formula  symmetry  system  theory  remark  result
diamond cubic Si  Fd-3m  complex formed by substitutional aluminum and a vacancy, charge 0, spin 1/2, about C2h symmetry, nucleus: Si with 3 Si at 2.36 to 2.40 Å and 1 Al at 2.77 Å, with the most spin, mean of 2 alike  r²SCAN on HSE06 geometries  sensitive to the k-mesh; the isotropic part lacks core polarization  isotropic hyperfine constant a(²⁹Si) -166 MHz; anisotropic ²⁹Si hyperfine constant b (A∥ = a + 2b) -19.0 MHz
reaction Ni(tmeda)Cl2(g) + 5/2 SiH3CH3(g) → NiSi2(s) + tmeda(g) + 1/2 SiCl4(g) + 5/2 H2(g) + 5/2 CH4(g)  -  tmeda: tetramethylethylenediamine  optB88-vdW//rev-vdW-DF2  this method missed its lab check, putting depositions too far uphill  electronic contribution to the reaction energy -2.52 eV; ΔG_rxn (200 °C, each gas at 1 bar) -4.17 eV; ΔG_rxn (300 °C, each gas at 1 bar) -4.50 eV; ΔG_rxn (400 °C, each gas at 1 bar) -4.83 eV
glassy GeS2  -  one H2 molecule, at the bottleneck of one simulation cell, centered 2.27 Å from the nearest atom of the unperturbed glass, shortest guest–host contact H···S 2.56 Å  r²SCAN+rVV10  a learned potential made the glass; the top is approximate, as no saddle converged  site-to-site jump distance across the barrier 5.8 Å; greatest start-to-end displacement of an atom of the glass matrix in the activated hop 0.2 Å; Em of that single hop from its higher-energy site (coarser settings) 0.18 eV; activation energy for that single hop out of the deeper well (coarser computational settings) 0.34 eV
beta-Si3N4  P63/m  aluminum incorporated on the silicon sublattice, in the q = -1 charge state  r2SCAN  -  average net Bader charge of 4 nitrogen atoms at a distance of 1.8 Å from the defect centre -2.32 e; average net Bader charge of 2 silicon atoms at a distance of 2.9 Å from the defect centre 3.09 e; average net Bader charge of 4 silicon atoms at a distance of 3.0 Å from the defect centre 3.08 e; average net Bader charge of 2 silicon atoms at a distance of 3.1 Å from the defect centre 3.09 e; N Bader charge (one atom, 3.1 Å from the defect center) -2.32 e; N Bader charge (one atom, 3.3 Å from the defect center) -2.32 e